Simulation summary

Crystal & Symmetry & System & Theory & Remark & Result & lab value \\
\hline
W$_{4}$S$_{3}$Se$_{5}$ & P3m1, no. 156 & neutral tungsten vacancy defect (v$_\text{W}$) (site 2 of 4), 36-atom cell, chemical potentials of the pure elements & MACE-MPA-0+D3(BJ) (machine-learned potential) & - & formation energy 3.71 eV & - \\
δ-Al$_{3}$Ni$_{2}$ & - & (0001) facet, 9.8 Å thick film & WC & doubtful: it includes the strain energy of another functional's geometry & surface energy 1.82 J/m² & - \\
zinc-blende CdSe & - & (110) facet, 11.0 Å thick film & GGA-PBE & - & ionization potential 5.69 eV & CdSe (phase not stated): ionisation energy 6.62 eV (single crystal, (110) face, 1x1 surface) \\
GaScIn$_{2}$O$_{6}$ & R3, no. 146 & - & GGA-PBEsol & - & hole mass (harmonic mean over directions) 1.957 m_e; shear modulus (Hill average) 70.99 GPa; Young's modulus (Hill average) 188.2 GPa; elastic constant C11 305.1 GPa; elastic constant C12 156.8 GPa; elastic constant C13 118.5 GPa & - \\
SrRuO$_{3}$ & Cmcm, no. 63 & neutral ruthenium vacancy defect (v$_\text{Ru}$), 30-atom cell, chemical potentials of the pure elements & LDA & - & formation energy 3.14 eV & - \\
Tl2CdSnTe4 & I-42m & (100) surface, 13.0 Å film & r²SCAN+rVV10 & doubtful: it includes the strain energy of another functional's geometry & surface energy 0.30 J/m² & - \\
ZrNiSi$_{2}$ & Pmn2$_{1}$, no. 31 & (010) facet, 11.4 Å thick film & GGA-PBE & - & mean distance to the nearest neighbour 2.442 Å; distance between the film's outermost nuclei 9.616 Å; shortest distance between two atoms 2.325 Å & - \\
WSSe & - & neutral sulfur vacancy defect (v$_\text{S}$) in a sheet, 36-atom cell, chemical potentials of the pure elements & GGA-PBEsol & - & formation energy 3.28 eV & - \\
Pd3P2S8 & P-3m1 & sheet, 2 layers & LDA & - & hole mass (harmonic mean over directions) 1.143 m_e & - \\
InGaAs$_{2}$ & Pmn2$_{1}$, no. 31 & (100) facet, 8.3 Å thick film & PET-OMat-S (machine-learned potential) & - & surface energy 0.40 J/m² & - \\
Ta2Si & I4/mcm & (101) surface, 7.9 Å film & GGA-PBEsol & - & calculated band gap 0.00 eV & bulk Ta2Si (I4/mcm): band gap 0 eV (metallic, no gap) \\
BP & - & (110) slab, approximately 11 Å thick & PBE0@PBE & - & electron affinity 4.64 eV & - \\
NaCd$_{3}$ & Fm$\bar{3}$m, no. 225 & - & PBE+D3+SOC & - & volume 22.5 Å³ per atom & - \\
Ga2Al3As3Sb2 & P1 & neutral Al-on-Ga antisite (next to 4 As), 30-atom cell & GGA-PBE & - & calculated widest gap near the Fermi level 0.395 eV; calculated gap between filled and empty levels 0.395 eV & - \\
NbAs & I41md & (100) surface, 8.6 Å film & GGA-PBEsol & - & surface energy 2.60 J/m² & - \\
Cu$_{3}$TaSe$_{2}$S$_{2}$ & Cmm2, no. 35 & - & GGA-PBE & - & formation energy -0.58 eV per atom & - \\